First-principles data

Compound & Case & Method & Intrinsic atomic orbital charge on P [e] & Mean intrinsic atomic orbital charge per oxo ligand [e] & Intrinsic atomic orbital charge on the hydroxide ligand [e] & Intrinsic atomic orbital charge on the most positive H [e] \\
\hline
[PO$_3$(OH)]2− in water & singlet tetrahedral complex & ωB97M-V/SMD//B3LYP-D4 with no outer waters & 2.17 & -1.22 & -0.52 & 0.405 \\